Task: estimate the r²SCAN+rVV10 result for Ti3AlN(110)/Ru(0001), lattice match 2.
Answer: interfacial work of separation 5.15 J m-2, shortest nearest-neighbour distance across the interface 2.36 Å and work function of the film minus that of the substrate -1.68 eV

Q: What does r²SCAN+rVV10 with HSE06 band edges give for a WSeS/ZrSSe heterobilayer?
A: The conduction band lineup (top layer measured from the bottom layer) is 0.925 eV.

Task: estimate the r²SCAN+rVV10 result for rhombohedral GaZnPS (R3m).
Answer: atomic volume 20.2 Å3/atom

Q: What does r²SCAN+rVV10 give for ZrN(100)/AgLaOS(001) (remark: this method failed a lab check: work of separation)?
A: The interfacial work of separation is 1.30 J m-2.

Task: estimate the r²SCAN+rVV10 with HSE06 band edges result for TiW(110) [bcc (110)]/ZnTe(110) (remark: this method failed a lab check: a barrier's change between two metals on one substrate).
Answer: n-type Schottky barrier 0.532 eV and p-type Schottky barrier 1.50 eV

Task: estimate the r²SCAN+rVV10 result for Pnma SrNbO3(010) on Fdd2 Y3Ge5(011).
Answer: interfacial work of separation 1.99 J m-2, shortest nearest-neighbour distance across the interface 2.30 Å and work function of the film minus that of the substrate -1.03 eV

Task: estimate the r²SCAN+rVV10 result for P63/mmc Hf(10-10) on Fm-3m Na2Te(110), fit 3 (remark: this method failed a lab check: work of separation).
Answer: interfacial work of separation 1.31 J m-2

Q: What does r²SCAN+rVV10 give for MoSi2(001)/RbF(100) (remark: this method failed a lab check: work of separation)?
A: The interfacial work of separation is 0.533 J m-2.

Task: estimate the r²SCAN+rVV10 with HSE06 band edges result for WC(10-11)/SrTa2O6(100) (remark: this method failed a lab check: a barrier's change between two metals on one substrate).
Answer: n-type Schottky barrier 0.284 eV and p-type Schottky barrier 4.52 eV

Task: estimate the r²SCAN+rVV10 result for Pb(001) deposited on ZnTiO3(10−14) (remark: this method failed a lab check: a work of adhesion's change between two substrates).
Answer: interfacial work of separation 0.450 J m-2, effective work of adhesion min(W_sep, 2γ_metal) 0.451 J m-2 and θc 91.8 °

Task: estimate the r²SCAN+rVV10 with HSE06 band edges result for a NiO(100)/BaGeO3(001) heterostructure.
Answer: valence band lineup (film measured from the substrate) 2.38 eV and conduction band lineup (film measured from the substrate) 1.50 eV

Q: What does HSE06 + SOC give for the interface of Zn0.25Mg0.75Se with Zn0.5Cd0.5Se on a (001) InP substrate?
A: The conduction band lineup (second layer measured from the first layer) is -0.738 eV, the valence band lineup (first layer measured from the second layer) is -0.619 eV, the calculated band gap of the first layer is 3.11 eV and the calculated band gap of the second layer is 1.75 eV.